Calculated properties

| crystal | system | theory | remark | result |
|---|---|---|---|---|
| gas-phase protolysis MoH2Cp2 + HCOOH → MoH2(HCOO)Cp + CpH | - | ωB97X-D3(BJ) | - | d(Mo-C) for the reacting bond of reactant 1 2.22 Å; MBO(Mo–C) for the reacting bond in the first reactant 2.41; Hirshfeld partial charge on the Mo atom of the first reactant 0.35 e; H–O interatomic distance for the bond undergoing reaction in the second reactant 0.97 Å; Mayer bond order (MBO) of the reactive H–O bond in the second reactant 0.95 |
| gaseous MoMeCl4 | name: tetrachloro(methyl)molybdenum | ωB97X-D3(BJ) | - | d(Mo–C) 2.090 Å; shortest distance from the central molybdenum atom to a ligand chlorine atom 2.199 Å; maximum centre-to-ligand Mo–Cl distance 2.281 Å; minimum C-Mo-Cl angle 83 °; largest ∠C–Mo–Cl 123 °; θ_min(Cl–Mo–Cl) 89 ° |
| transition state of the gas-phase protolysis Mo(CH2CHCH2)Cp(CO)2 + HCl → Mo(CH2CHCH2)Cl(CO)2 + CpH | singlet-state reaction | ωB97X-D3(BJ) | - | length of the Mo-C bond being cleaved 2.30 Å; Mo-C Mayer bond order (breaking bond) 2.02; length of the H-Cl bond being cleaved 1.92 Å; H-Cl Mayer bond order (breaking bond) 0.30; d(Mo–Cl) of the forming bond 3.50 Å; Mayer bond order (MBO) of the Mo–Cl bond being formed 0.17 |
| gaseous Mo(CO)4(PF3)⁻ | doublet, anion of: tetracarbonyl(trifluorophosphine)molybdenum | ωB97X-D3(BJ) | - | distance from central Mo to ligand C 2.028 Å; d(Mo–P) 2.204 Å; θ_min(C–Mo–C) 89 °; largest ∠C–Mo–C 172 °; minimum C-Mo-P angle 93 °; largest ∠C–Mo–P 95 ° |
| transition state of the gas-phase ligand exchange Mo(CH2CHCH2)Cp(CO)2 + AlH3 → MoHCp(CO)2 + AlH2(CH2CHCH2) | singlet PES, step 1/2 | ωB97X-D3(BJ) | - | distance between the Mo and C atoms whose bond is broken in the reaction 2.35 Å; molybdenum-carbon bond order from Mayer analysis for the bond that the reaction breaks 1.38; distance between the Al and H atoms whose bond is broken in the reaction 1.61 Å; aluminum-hydrogen bond order from Mayer analysis for the bond that the reaction breaks 0.69; Mo–H distance (bond formed in the reaction) 2.31 Å; Mayer bond order for the molybdenum–hydrogen bond established in the course of the reaction 0.21 |
| gaseous MoMe6⁻ | doublet, anion of: hexamethylmolybdenum | ωB97X-D3(BJ) | - | distance from central Mo to ligand C 2.178 Å; θ_min(C–Mo–C) 79 °; largest ∠C–Mo–C 137 ° |
| metathesis reaction MoI₄ + Al(CH₃)₃ → Mo(CH₃)I₃ + Al(CH₃)₂I in the gas phase | - | ωB97X-D3(BJ) | - | Mo-C distance (new bond, first product) 2.05 Å; Mo-C Mayer BO (bond formed, product 1) 1.16; Hirshfeld partial charge on the Mo atom of the first product 0.43 e; r_Al–I (new bond in product 2) 2.47 Å; Mayer's bond order for the new aluminum-iodine bond in the second-listed product 1.13; Hirshfeld charge on Al in the second product 0.53 e |
| gas-phase ligand exchange MoH2Cp2 + AlCl3 → MoH2CpCl + AlCpCl2 | - | ωB97X-D3(BJ) | - | d(Mo-C) for the reacting bond of reactant 1 2.22 Å; MBO(Mo–C) for the reacting bond in the first reactant 2.41; Hirshfeld partial charge on the Mo atom of the first reactant 0.35 e; Al–Cl interatomic distance for the bond undergoing reaction in the second reactant 2.07 Å; Mayer bond order (MBO) of the reactive Al–Cl bond in the second reactant 1.27; Hirshfeld charge of the aluminum atom in the second reactant 0.54 e |
| gaseous MoMeF2 | name: difluoro(methyl)molybdenum | ωB97X-D3(BJ) | - | d(Mo–C) 2.094 Å; distance from central Mo to ligand F 1.867 Å; θ_C-Mo-F 116 °; ∠F–Mo–F 127 ° |
| gaseous Mo(CF3)F5 | name: pentafluoro(trifluoromethyl)molybdenum | ωB97X-D3(BJ) | - | d(Mo–C) 2.201 Å; shortest distance from the central molybdenum atom to a ligand fluorine atom 1.814 Å; maximum centre-to-ligand Mo–F distance 1.831 Å; minimum C-Mo-F angle 74 °; largest ∠C–Mo–F 131 °; θ_min(F–Mo–F) 81 ° |
| metathesis reaction MoCl₅ + Zn(C₂H₅)₂ → Mo(C₂H₅)Cl₄ + Zn(C₂H₅)Cl in the gas phase | - | ωB97X-D3(BJ) | - | Mo-C distance (new bond, first product) 2.11 Å; Mo-C Mayer BO (bond formed, product 1) 1.02; Hirshfeld partial charge on the Mo atom of the first product 0.64 e; r_Zn–Cl (new bond in product 2) 2.11 Å; Mayer's bond order for the new zinc-chlorine bond in the second-listed product 1.02; Hirshfeld charge on Zn in the second product 0.50 e |
| gaseous Mo(CO)(PF3)⁺ | sextet, cation of: carbonyl(trifluorophosphine)molybdenum | ωB97X-D3(BJ) | a ground state's spin is unsure | d(Mo–C) 2.261 Å; d(Mo–P) 2.575 Å; θ_C-Mo-P 179 ° |